HSE06 gives Al substituting for Cd (site 2 of 2) in MgCd2Hg4Te7 (space group P1) (1 in 4) a theoretical widest gap near the Fermi level of 0.624 eV and a theoretical gap between filled and empty levels of 0.000 eV.